Calculated properties

Calculations on Y$_3$HfZr$_2$P$_6$ in C2/m with PET-MAD-S 1.6 (machine-learned potential) yield a Hill-averaged shear modulus G$_H$ of 60.97 GPa, a Young's modulus E in the Hill approximation of 152.8 GPa, a highest phonon frequency at q = 0 for the cell used in the calculation of 323.2 cm⁻¹, an energy of mixing ΔE$_{mix}$ (reference states: YHfP$_2$ and YZrP$_2$, both in space group R$\bar{3}$m) of -1.004 meV/atom, a Poisson's ratio (Voigt–Reuss–Hill average) of 0.253 and a polycrystalline longitudinal sound velocity of 5.784 km/s.
With PET-OMat-S+D3(BJ) (machine-learned potential), we obtain for Zn$_3$Se$_2$Te in C222 a Hill-averaged shear modulus G$_H$ of 31.54 GPa, a Young's modulus E in the Hill approximation of 80.98 GPa, a Poisson's ratio (Voigt–Reuss–Hill average) of 0.284, a polycrystalline longitudinal sound velocity of 4.149 km/s, a speed of sound (shear waves, polycrystal) of 2.280 km/s and a Debye temperature from elastic constants of 270.2 K.